First-principles data

Compound & Symmetry & Case & Functional & Remark & Result \\
\hline
ZrRh5In4 & P4/mmm, no. 123 & - & HSE & - & density of states within about 0.2 eV of the Fermi energy 0.351 states/eV per atom \\
SrScSn & - & film, in (100) orientation,, slab thickness of about 7 Å, indexed in the ordered cell, Sc atoms nearest the surface replaced with Zr & GGA-PBEsol & - & density of states within about 0.2 eV of the Fermi energy 1.420 states/eV per atom \\
LaY2Sc2 & - & film, in (101) orientation,, slab thickness of about 12 Å, indexed in the ordered cell, Sc atoms nearest the surface replaced with Zr & HSE & - & density of states within about 0.2 eV of the Fermi energy 0.967 states/eV per atom \\
MgTi2Ir2 & - & film, in (101) orientation,, ≈11-Å-thick layer, indices in the ordered crystal's lattice basis & optPBE-vdW & - & density of states within about 0.2 eV of the Fermi energy 0.770 states/eV per atom \\
Ti8Zn & I4/mmm, no. 139 & - & vdW-DF2 & - & density of states within about 0.2 eV of the Fermi energy 1.380 states/eV per atom \\
RhAu2Zn3 & P4/mmm & - & GGA-PBEsol & - & density of states within about 0.2 eV of the Fermi energy 0.255 states/eV per atom \\
(110)-oriented In2GeSTe2 surface & I4mm, no. 107 & 11.8 Å slab & GGA-PBEsol & doubtful & density of states within about 0.2 eV of the Fermi energy 0.379 states/eV per atom \\
(11-20)-oriented CoAl surface & P3m1, no. 156 & 4.0 Å slab & r²SCAN & - & density of states within about 0.2 eV of the Fermi energy 0.519 states/eV per atom; spin polarisation of the electronic states near the Fermi level -15.95 %; maximum atom-resolved spin moment 1.975 Bohr magnetons \\
(100)-oriented V10Mn surface & C2/m, no. 12 & 6.9 Å slab & DFT-LDA & - & density of states within about 0.2 eV of the Fermi energy 1.337 states/eV per atom \\
La2AuGe & P4/mmm, no. 123 & - & OFR2 & - & density of states within about 0.2 eV of the Fermi energy 0.926 states/eV per atom; Fermi-surface average of vF 3.361 10⁵ m/s \\
(100)-oriented LaRu2GeSi surface & I4mm, no. 107 & 6.3 Å slab & HSE12 & - & density of states within about 0.2 eV of the Fermi energy 0.395 states/eV per atom \\
(11-20)-oriented PdAg surface & P-6m2, no. 187 & 5.6 Å slab & optB88-vdW & - & density of states within about 0.2 eV of the Fermi energy 0.713 states/eV per atom \\
(110)-oriented LuAlSi surface & Cmcm, no. 63 & 14.7 Å slab & r²SCAN & - & density of states within about 0.2 eV of the Fermi energy 0.383 states/eV per atom \\
Rh2AgSn2 & P4/mbm & (100) surface, 11.3 Å film & HSE & - & density of states within about 0.2 eV of the Fermi energy 0.382 states/eV per atom \\
FeCoTe4 & P2/m, no. 10 & two-dimensional structure, 1 monolayer & HSE & - & density of states within about 0.2 eV of the Fermi energy 0.213 states/eV per atom; maximum atom-resolved spin moment 2.746 Bohr magnetons \\
(110)-oriented V3SiC surface & Cmcm, no. 63 & 11.5 Å slab & vdW-DF2 & - & density of states within about 0.2 eV of the Fermi energy 0.760 states/eV per atom \\
TaMoN & P4/nmm, no. 129 & - & DFT-LDA & - & density of states within about 0.2 eV of the Fermi energy 0.273 states/eV per atom \\
(11-20)-oriented FeCo4Ni2 surface & R3m, no. 160 & 6.1 Å slab & DFT-LDA & - & density of states within about 0.2 eV of the Fermi energy 1.320 states/eV per atom; spin polarisation of the electronic states near the Fermi level -68.69 %; maximum atom-resolved spin moment 3.001 Bohr magnetons \\
(010)-oriented V5Ni surface & Cmmm, no. 65 & 12.0 Å slab & GGA-PBEsol & - & density of states within about 0.2 eV of the Fermi energy 1.555 states/eV per atom \\
(11-20)-oriented LaScSe2 surface & R-3m, no. 166 & 7.9 Å slab & DFT-LDA & - & density of states within about 0.2 eV of the Fermi energy 0.711 states/eV per atom \\
Rh3Ni4 & - & film, in (001) orientation,, film thickness ~12 Å, {100}-oriented with respect to the parent cubic axes, Ru in place of the outermost Rh & HISS & - & density of states within about 0.2 eV of the Fermi energy 0.315 states/eV per atom; spin polarisation of the electronic states near the Fermi level -31.01 %; maximum atom-resolved spin moment 2.143 Bohr magnetons \\
ZrTaCoSi2 & I-4m2 & - & r²SCAN & - & density of states within about 0.2 eV of the Fermi energy 0.484 states/eV per atom; spin polarisation of the electronic states near the Fermi level 5.32 %; GH 64.38 GPa; Hill-averaged Young's modulus 171.1 GPa; elastic stiffness constant C11 219.0 GPa; elastic stiffness constant C12 139.0 GPa \\
(10-11)-oriented Pd2AuSn4 surface & R-3m, no. 166 & 7.5 Å slab & vdW-DF-cx & - & density of states within about 0.2 eV of the Fermi energy 0.387 states/eV per atom \\
V5Pd & C2/m & - & r²SCAN & - & density of states within about 0.2 eV of the Fermi energy 0.850 states/eV per atom \\
(10-10)-oriented LuAuIn surface & P-62m, no. 189 & 13.3 Å slab & r²SCAN & doubtful & density of states within about 0.2 eV of the Fermi energy 0.446 states/eV per atom \\
(001)-oriented Nb2V2C3 surface & C2/m, no. 12 & 5.0 Å slab & SOGGA & - & density of states within about 0.2 eV of the Fermi energy 0.736 states/eV per atom \\
TiTaMn & - & film, in (110) orientation,, thickness of about 11 Å, with substitution of the outermost Mn by V & HSE & - & density of states within about 0.2 eV of the Fermi energy 0.661 states/eV per atom \\
NbPd & C2/m, no. 12 & - & WC & - & density of states within about 0.2 eV of the Fermi energy 0.796 states/eV per atom; Fermi-surface average of vF 3.988 10⁵ m/s \\
LaAg2Al2 & P4/nmm & (100) surface, 6.6 Å film & HSE & - & density of states within about 0.2 eV of the Fermi energy 0.608 states/eV per atom \\
(11-20)-oriented CaNbO3 surface & R3c, no. 161 & 8.3 Å slab & HSE & - & density of states within about 0.2 eV of the Fermi energy 0.236 states/eV per atom \\
(100)-oriented Pt7Ga2Sn surface & I4/mmm, no. 139 & 6.1 Å slab & r²SCAN & - & density of states within about 0.2 eV of the Fermi energy 0.523 states/eV per atom \\
NiCu2Al & R3m & (11-20) surface, 7.9 Å film & DFT-LDA & - & density of states within about 0.2 eV of the Fermi energy 0.491 states/eV per atom \\